First-principles data

With r²SCAN, we obtain for Ti_Al-H complex near the a-Al2O3/a-InGaZnO4 interface (z = 1.3 Å into amorphous Al2O3, with z = 0 at interface 1) (remark: one site in one model; the passivant doesn't stay bonded at the defect; its depth differs with its charge; this method missed its lab check) a O-H bond length (charge state +2) of 0.979 Å, a harmonic O-H stretch wavenumber (charge state +2) of 3473 cm-1, an anharmonic O-H stretch wavenumber (charge state +2) of 3223 cm-1, a harmonic O-D stretch wavenumber (charge state +2) of 2528 cm-1 and an anharmonic O-D stretch wavenumber (charge state +2) of 2396 cm-1. With r²SCAN, we obtain for a Ge dangling bond (backed by two Si and one Ge) with added OH near the interface of SiO2 on relaxed Si0.5Ge0.5(001) (1.4 Å into the Si0.5Ge0.5 from interface 1) (remark: one site in one model; its depth differs with its charge; this method missed its lab check) a O-H bond length (charge state 0) of 0.965 Å, a harmonic O-H stretch wavenumber (charge state 0) of 3694 cm-1, an anharmonic O-H stretch wavenumber (charge state 0) of 3478 cm-1, a harmonic O-D stretch wavenumber (charge state 0) of 2689 cm-1 and an anharmonic O-D stretch wavenumber (charge state 0) of 2575 cm-1. With r²SCAN, we obtain for V_O + 2 H near the a-HfO2/a-InGaZnO4 interface (z = 2.0 Å into amorphous InGaZnO4, with z = 0 at interface 2) (remark: one site in one model; the passivant doesn't stay bonded at the defect; this method missed its lab check) a O-H bond length (charge state +4) of 0.978 Å, a harmonic O-H stretch wavenumber (charge state +4) of 3476 cm-1, an anharmonic O-H stretch wavenumber (charge state +4) of 3224 cm-1, a harmonic O-D stretch wavenumber (charge state +4) of 2531 cm-1 and an anharmonic O-D stretch wavenumber (charge state +4) of 2398 cm-1. With r2SCAN+rVV10, we obtain for a dangling bond on oxygen bridging two hafnium atoms, with hydrogen introduced, near the interface of an amorphous HfO2 film on a single layer of WS2 (z = 1.4 Å into amorphous HfO2, with z = 0 at interface 2) (remark: one site in one model; this method missed its lab check) a O-H bond length (charge state 0) of 0.964 Å, a harmonic O-H stretch wavenumber (charge state 0) of 3766 cm-1, an anharmonic O-H stretch wavenumber (charge state 0) of 3590 cm-1, a harmonic O-D stretch wavenumber (charge state 0) of 2742 cm-1 and an anharmonic O-D stretch wavenumber (charge state 0) of 2648 cm-1.